GaO6Y3 [No. 36]; r2SCAN; formation energy per atom -3.5 eV atom⁻¹
SmAlO3 [Pnma]; HSE06; formation energy per atom -3.4 eV atom⁻¹ [experimental value: formation enthalpy -1790 kJ/mol (perovskite, 298 K)]
CuAlTeSe [Cc]; r2SCAN; formation energy per atom -0.6 eV atom⁻¹
Te8V5 [No. 12]; r²SCAN+rVV10; formation energy per atom -0.6 eV atom⁻¹
BaO6Pb2Sr [No. 31]; r2SCAN; formation energy per atom -1.9 eV atom⁻¹
CdTeO4 [Pbcn]; r2SCAN; formation energy per atom -1.2 eV atom⁻¹
Cd3BeS4 [I-42m]; r2SCAN; formation energy per atom -0.9 eV atom⁻¹
BaCl4Zn [No. 60]; r2SCAN; formation energy per atom -2.2 eV atom⁻¹
AsBi3Se3 [No. 160]; HSE06; formation energy per atom -0.3 eV atom⁻¹
ullmannite-type PdSbTe; r²SCAN+rVV10; formation energy per atom -0.4 eV atom⁻¹
BaAg2Te2 [Pnma]; r2SCAN; formation energy per atom -0.9 eV atom⁻¹
CuMg2GaSe4 [I-4]; r2SCAN; formation energy per atom -1.0 eV atom⁻¹
Al2C3V5 [No. 166]; r2SCAN; formation energy per atom -0.6 eV atom⁻¹
AgCaGa [No. 62]; r2SCAN; formation energy per atom -0.4 eV atom⁻¹
B4Ti3Zn [No. 187]; r2SCAN; formation energy per atom -0.8 eV atom⁻¹
alpha-CsSb [P212121]; r2SCAN; formation energy per atom -0.6 eV atom⁻¹
InTi2W [No. 225]; r2SCAN; formation energy per atom -0.1 eV atom⁻¹
PtGe2 (platinum digermanide) [No. 58]; PBEsol; formation energy per atom -0.4 eV atom⁻¹
Ag3Cd [I4/mmm]; r2SCAN; formation energy per atom -0.1 eV atom⁻¹
Cd5SeS4 [P21]; r²SCAN+rVV10; formation energy per atom -0.8 eV atom⁻¹
jeppeite (potassium hexatitanate) [No. 12]; r²SCANh; formation energy per atom -3.2 eV atom⁻¹
Co4Y3 [No. 12]; r2SCAN; formation energy per atom 0.0 eV atom⁻¹
Mg2O9V4 [No. 15]; r2SCAN; formation energy per atom -2.7 eV atom⁻¹
KGdS2 [R-3m]; r²SCAN+rVV10; formation energy per atom -2.2 eV atom⁻¹
Li2CaSiO4 [I-42m]; r2SCAN; formation energy per atom -2.9 eV atom⁻¹
Cs2Ti5O11 (cesium pentatitanate) [No. 12]; r²SCANh; formation energy per atom -3.2 eV atom⁻¹
Ca2HgTl [No. 38]; r2SCAN; formation energy per atom -0.5 eV atom⁻¹
C2Ta2Zr [No. 166]; r2SCAN; formation energy per atom -0.8 eV atom⁻¹
GeMg2N4Si [No. 31]; r2SCAN; formation energy per atom -1.0 eV atom⁻¹
thallium molybdenum purple bronze (Mo6O17Tl); r2SCAN; formation energy per atom -2.1 eV atom⁻¹
AgCs2NbSe4 [No. 70]; r2SCAN; formation energy per atom -1.1 eV atom⁻¹
Ag2S3SeSiZn [No. 8]; r²SCAN+rVV10; formation energy per atom -0.5 eV atom⁻¹